Simulation summary

formula, space group, system, functional, remark, result
"zinc blende Zn0.67Mg0.33O doped with Zr on 2.08% of cation sites, charge-compensated by cation vacancies on 2.08% of cation sites", -, "fully relaxed, single Zn30Mg16ZrO48 SQS", r²SCAN+rVV10, not checked against measurements, unit-cell parameter a 4.555 Å
reaction Al(N(CH3)2)2Cl* → Al(N(CH3)2)Cl* + N(CH3)2* on Al-terminated D023-ZrAl3(110), -, -, RPBE//rev-vdW-DF2, -, activation barrier relative to the adsorbed reactant 0.62 eV; ETS relative to the gas-phase reactant -0.88 eV
Ga vacancy plus added H near the amorphous HfO2/amorphous InGaZnO4 interface, -, "in the amorphous InGaZnO4, 1.0 Å away from interface 1", HSE06, one site in one model; shallow levels aren't counted; the defect moves or rebonds away from this site; includes a wider rearrangement of the stack; a broken-symmetry spin state; its depth differs with its charge, stable charge state at the a-InGaZnO4 VBM 4 e; thermodynamically stable charge state for EF at the a-InGaZnO4 CBM -2 e
RuAl(110)/FE-ZrO2(001) (Pca2_1)/RuAl(110) junction at zero bias (short circuit), -, "8 cation planes thick, CsCl-type RuAl strained to fit the film, abrupt single-domain model, polarization counted from cubic fluorite, polarized from bottom to top, with one O moved from the film's outermost layer into the electrode at the top interface, one per 80 Å², neutral cell", LDA on r²SCAN+rVV10 geometries, the same calculation in r2SCAN+rVV10 missed its lab check; includes a change in the film far from the defect; includes a slide or shear of the stack, ΔE for O transfer (film → electrode) 1.69 eV
the gas-phase abstraction Rh(MeCp)(chd) + NH2 → Rh(cyclo[C(CH2)CHCHCHCH])(chd) + NH3, -, "chd: 1,3-cyclohexadiene", ωB97M-V//ωB97X-D3(BJ), this method missed its lab check on transition metals' reaction enthalpies, ΔrH(298 K) -63.1 kJ mol⁻¹; reaction Gibbs energy ΔrG at 100 °C and 1 bar -63.1 kJ mol⁻¹; reaction Gibbs energy ΔrG at 200 °C and 1 bar -63.1 kJ mol⁻¹; reaction Gibbs energy ΔrG at 300 °C and 1 bar -63.2 kJ mol⁻¹; reaction Gibbs energy ΔrG at 400 °C and 1 bar -63.4 kJ mol⁻¹
homogeneous gas-phase protolytic reaction between GeCl4 and CH3C(O)OH producing GeCl3OC(CH3)(O) and HCl, -, -, transition-state theory with Eckart tunneling on r²SCAN-D4//ωB97X-D3(BJ), the same calculation in ωB97M-V missed its lab check on rates, decadic logarithm of the reaction rate constant in cm³ per molecule per second at 100 °C in the high-pressure limit -21.2; decadic logarithm of the reaction rate constant in cm³ per molecule per second at 200 °C in the high-pressure limit -19.8; decadic logarithm of the reaction rate constant in cm³ per molecule per second at 300 °C in the high-pressure limit -18.9; decadic logarithm of the reaction rate constant in cm³ per molecule per second at 400 °C in the high-pressure limit -18.2
ordered Hf0.5Zr0.5O2, Pc, "aluminum–tantalum defect pair (AlZr–TaHf), polar orthorhombic phase, Hf and Zr in alternate (001) planes, charge -1, spin 1/2, about C1 symmetry, nucleus: Hf with 7 O at 2.09 to 2.32 Å, 3.42 Å from the atom with the most spin", DD-PBE0 on HSE06 geometries, -, site spin magnetisation (Voronoi-cell integration) 0.009 electrons
decomposition of CHCHNH2* into CHCHNH* and H* over Ni/Si-terminated NiSi(010) (lattice constants ordered b < a < c), -, -, rev-vdW-DF2, this method missed its lab check, activation barrier relative to the adsorbed reactant 0.60 eV